MAX-phase Ti2GaC by HSE (remark: doubtful: it includes the strain energy of another functional's geometry) → ΔHf -0.90 eV/atom